{"compound": "orthorhombic ScMoNi6", "space_group": "Pmm2, no. 25", "method": "r2SCAN meta-GGA", "remark": "metallic, and in good metals electrons carry most of the heat", "ratio of bulk modulus to shear modulus": 2.56, "speed of longitudinal sound waves [km/s]": 5.98, "shear sound velocity [km/s]": 3.03, "mean sound velocity v_m [km/s]": 3.39, "Debye temperature θ_D [K]": 442, "minimum lattice contribution to the thermal conductivity [W m-1 K-1]": 1.3}